{"compound": "monoclinic zirconium dioxide", "space_group": "P2_1/c", "system": "niobium on the zirconium site paired with scandium on the zirconium site (Nb_{Zr}–Sc_{Zr}), charge -1, spin 1/2, about C1 symmetry, nucleus: Zr with 7 O at 2.06 to 2.27 Å, 3.32 Å from the atom with the most spin", "method": "r²SCAN on HSE06 geometries", "remark": "hardly checked against measurements for such a metal; the isotropic part is numerically unsure by about 3 MHz; the isotropic part lacks core polarization; in a test radical the isotropic part was over 25% off the all-electron value", "⁹¹Zr isotropic hyperfine coupling constant [MHz]": -3.29}
{"compound": "HZO", "space_group": "Pc", "system": "fluorine on the oxygen site paired with tantalum on the hafnium site (F_{O}–Ta_{Hf}), polar orthorhombic phase, Hf and Zr in alternate (001) planes, charge -1, spin 1/2, on the O site with 2 Hf and 2 Zr at a mean 2.19 Å, about C1 symmetry, nucleus: Zr with 7 O at 2.04 to 2.31 Å, 3.17 Å from the atom with the most spin", "method": "DFT-HSE06", "remark": "hardly checked against measurements for such a metal; this charge is never the stable one; the isotropic part is numerically unsure by about 3 MHz; the isotropic part lacks core polarization", "⁹¹Zr isotropic hyperfine coupling constant [MHz]": 16.4}